product complex of the gas-phase ligand exchange Sn(N(CH3)2)4 + AlCl3 → Sn(N(CH3)2)3Cl + Al(N(CH3)2)Cl2, singlet state by ωB97X-D3(BJ) -> length of the Sn–N bond that is cleaved in the reaction 2.33 angstrom, tin-nitrogen bond order from Mayer analysis for the bond that the reaction breaks 0.44, length of the Al–Cl bond that is cleaved in the reaction 4.89 angstrom, aluminum-chlorine bond order from Mayer analysis for the bond that the reaction breaks 0.00, Sn-Cl bond distance (bond that forms during the reaction) 2.43 angstrom, Mayer bond order (MBO) of the Sn–Cl bond created during the reaction 0.93
vapor-phase protonolysis of Sn(N(CH3)2)4 with HCl, yielding Sn(N(CH3)2)3Cl + HN(CH3)2 by ωB97X-D3(BJ) -> d(Sn-N) for the reacting bond of reactant 1 2.01 angstrom, Mayer's bond order for the reacting tin-nitrogen bond in the first-listed reactant 0.87, Hirshfeld atomic charge on tin in reactant 1 0.66 e, separation between the H and Cl atoms of the second reactant's reacting bond 1.28 angstrom, Mayer bond order of the reacting H-Cl bond in the second reactant 0.99